Computed values

DFT (r2SCAN) run on tetragonal Al1 Au1 Zr2 [I4/mmm] finished: Vzz(Au) = -6.35 ×10²¹ V/m², asymmetry parameter η of the Au EFG tensor = 0.00
r²SCAN + SOC run on TlFeBr4 [Pnna] finished: μ_orb of Fe (spins ∥ c) = 0.067 μ_B, m_orb(Fe) for M ∥ b = 0.066 μ_B
DFT (r2SCAN) run on PdV4S8 [I-4m2] finished: plasma energy ħω_p = 1.29 eV, root-mean-square Fermi velocity = 2.60 ×10⁵ m/s, λ × ρ0 = 90.7 ×10⁻¹⁶ Ω m², lowest Drude plasma frequency = 1.21 eV, largest principal plasma frequency = 1.32 eV, ρ0λ along the best axis = 86.7 ×10⁻¹⁶ Ω m²
hybrid DFT (HSE06) run on triclinic Na6 O8 Os1 [P-1] finished: calculated band gap Eg = 0.7 eV